Crystal  Symmetry  Theory  Result
Al2ZnIr2NiZr3  Amm2  r2SCAN meta-GGA  elastic tensor component C11 183 GPa; elastic tensor component C12 153 GPa; elastic tensor component C13 149 GPa; elastic tensor component C22 238 GPa; elastic tensor component C23 104 GPa; elastic tensor component C33 243 GPa
Au4Ag3  Immm  r2SCAN meta-GGA  elastic tensor component C44 38.9 GPa; elastic tensor component C55 15.3 GPa; elastic tensor component C66 37.8 GPa